| compound | space group | system | method | electronic DOS in a window of about ±0.4 eV centered on the Fermi energy [states/eV per atom] |
|---|---|---|---|---|
| BaCo2N2 | I4/mcm | O substituting for N, 1 in 12 | HSE06 | 0.204 |
| Sr₂Ga₃ | Fdd2 | Ge-on-Ga substitution (GeGa) (10-fold site), 1 out of 18 | HSEsol | 0.381 |